DFT results

ZnInGaO₄ (R3m, rhombohedral), W replacing Ga, ordered approximant, net defect charge +3 e / r2SCAN / on-site force constant of W along the softest direction 39.8 eV/Å² / intermediate principal on-site spring constant k_mid of tungsten 56.1 eV/Å² / on-site force constant of W along the stiffest direction 56.1 eV/Å²
BF3 adsorbed on α-cristobalite SiO2(101) with 4.9 Si-CH3 per nm², coverage 0.61 per nm², intact / r²SCAN+rVV10 / deformation energy of the substrate 0.11 eV / distortion energy of the adsorbate, E_dist,ads 0.04 eV / interaction energy between the deformed adsorbate and the deformed surface -0.43 eV / ΔEc,nl on adsorption (nonlocal dispersion term) -0.19 eV / ΔZPVE upon adsorption 0.02 eV / highest-frequency harmonic mode of the adsorbate 1442 cm⁻¹
CH₂CH₂OH* + O* -> CHCH₂OH* + OH* on Ru (0001) / harmonic transition-state theory on r²SCAN+rVV10//rev-vdW-DF2 (remark: the same calculation in rev-vdW-DF2 missed its lab check on barriers) / log10(kf/s⁻¹) at 200 °C, per site at unit coverages -1.6 / log10(kf/s⁻¹) at 300 °C, per site at unit coverages 1.0 / log10(kf/s⁻¹) at 400 °C, per site at unit coverages 2.9 / log10 kb (s⁻¹ per site, unit coverages) at 300 °C 4.5
clean Si(100) (p(2×2), buckled dimers), recoil ejection of Si from the surface, kick 25° from the outward normal at a random open azimuth to the Si atom, which has 3 Si-Si bonds to the surface and is outermost, 1.18 nm² cell at 0 K, one trajectory after a recoil of 9.555 eV / r²SCAN molecular dynamics / F_restoring on Si at t = 79.77 fs 0.94 eV/Å / F_restoring on Si at t = 104.48 fs 0.43 eV/Å
hydroxylated α-Al2O3(0001), with 15.3 bridging OH per nm², Cl atom (in Cl5Si2; bonded to Si; accepting an H bond from O; Cl-Si 2.10 Å; one of 2 alike) of the adsorbed product of the step O-H* + Si2Cl6 → O-Si(SiCl3)Cl2* + HCl (SiCl3 = trichlorosilyl), coverage 0.73 per nm² / r²SCAN on r²SCAN+rVV10 geometries (remark: the product may have lower forms) / initial-state Bader charge of Cl (no core hole) -0.75 e / Bader charge on core-ionised Cl, counting the hole's positive charge -0.01 e / change in adsorbate Bader electron population from the ground state to the core-hole state (overestimates electron transfer) 0.11
Al(CH₃)₂Cl adsorbed on the Cu(111) surface / optB88-vdW//rev-vdW-DF2 (remark: the same calculation in rev-vdW-DF2 missed its lab check) / adsorption energy E_ads (negative = bound) -1.09 eV / energy of formation from Al(s), CH₄(g), HCl(g) and H₂(g) -1.16 eV
C (Fd-3m, cubic), substitutional Os atom, total magnetic moment 0 μB for q = 0 and 1 μB for q = -1 / r2SCAN (remark: one charge would lose its carrier to a band; this method missed its lab check) / transition level ε(0/−) measured from the VBM 4.54 eV / transition level ε(0/−) measured down from the CBM -0.18 eV
gas-phase DEA reaction e⁻ + PtCl → Pt⁻ + Cl / PBE0-D3(BJ)//ωB97X-D3(BJ) (remark: not checked against measurements) / thermodynamic threshold energy at 0 K 1.44 eV
CH₃NH₂ adsorbed on the Mo(110) surface / optB88-vdW//rev-vdW-DF2 (remark: the same calculation in rev-vdW-DF2 missed its lab check on binding energies) / adsorption free energy in the harmonic approximation at 200 °C and 10 Pa -0.08 eV / adsorption free energy in the harmonic approximation at 300 °C and 10 Pa 0.16 eV / adsorption free energy in the harmonic approximation at 400 °C and 10 Pa 0.40 eV
a free-standing (211) film of 3 cation layers cut from antipolar orthorhombic (Pbca) HfO2, indexed on a 10.0 × 5.2 × 5.0 Å cell, bare / r²SCAN+rVV10 (remark: not checked against measurements) / cation interlayer distance d_1,2, counted from the surface and averaged over the two sides of the slab 2.945 Å